* RbLiSr2Br6 (space group R3, no. 146): r2SCAN+rVV10 me* 0.38 mₑ